First-principles data

## CdHg4Te5 (I-4m2)
the study of doping limits (r2SCAN+rVV10, against HSE06's band edges) results
n-type doping limit below the CBM: -0.56 eV
p-type pinning energy relative to the VBM: -0.31 eV

## defect chalcopyrite zinc gallium telluride (I-4)
the study of doping limits (r2SCAN, against HSE06's band edges) results
n-type doping limit below the CBM: 0.599 eV
p-type pinning energy relative to the VBM: 0.38 eV

## Zn4MgTe5 (P3m1)
the study of doping limits (r2SCAN+rVV10, against HSE06's band edges) results
n-type doping limit below the CBM: 0.413 eV

## TaCu2KSe4 (Ama2)
the study of doping limits (r2SCAN+rVV10, against HSE06's band edges) results
n-type doping limit below the CBM: 0.80 eV
p-type pinning energy relative to the VBM: -0.27 eV
lower of the n-type and p-type doping limits: -0.27 eV

## hexagonal GaInO3 (P6_3/mmc)
the study of doping limits (r2SCAN, against HSE06's band edges) results
n-type doping limit below the CBM: -1.60 eV
p-type pinning energy relative to the VBM: 1.22 eV

## Sc2CdTe4 (Fd-3m)
the study of doping limits (r2SCAN+rVV10, against HSE06's band edges) results
n-type doping limit below the CBM: -0.643 eV
p-type pinning energy relative to the VBM: -0.40 eV

## ZnBeSi2As4 (I-4)
the study of doping limits (r2SCAN, against HSE06's band edges) results
n-type doping limit below the CBM: 0.394 eV
p-type pinning energy relative to the VBM: -0.22 eV

## Al2AsP (P-4m2)
the study of doping limits (r2SCAN+rVV10, against HSE06's band edges) results
n-type doping limit below the CBM: -1.00 eV
p-type pinning energy relative to the VBM: -0.25 eV
lower of the n-type and p-type doping limits: -1.00 eV

## Zn2MgP2 (P-3m1)
the study of doping limits (r2SCAN+rVV10, against HSE06's band edges) results
n-type doping limit below the CBM: 0.20 eV
p-type pinning energy relative to the VBM: -0.45 eV

## ZnCdGe2P4 (I-4)
the study of doping limits (r2SCAN, against HSE06's band edges) results
n-type doping limit below the CBM: 0.249 eV
p-type pinning energy relative to the VBM: 0.13 eV